With DFT-PBEsol, we obtain for the (010) surface of TaPtAl2 (space group Pmc21) (11.3 Å film) a surface energy of 2.50 J/m2.
Calculations on the (10-10) face of zirconium nitride (ZrN) (space group P63/mmc) (d_slab = 8.2 Å) with DFT-PBE (remark: doubtful: it includes the strain energy of another functional's geometry) yield a surface energy of 1.52 J/m2.
Calculations on the (11-20) surface of PtCuAl3 (space group P3m1) (8.5 Å film) with PET-MAD-S 1.6 (machine-learned potential) yield a surface energy of 1.40 J/m2.
Calculations on a (11-20)-oriented InAl2Sb3 surface (space group P3m1) (d_slab = 6.7 Å) with PBEsol+D3 (remark: doubtful: it includes the strain energy of another functional's geometry) yield a surface energy of 0.72 J/m2.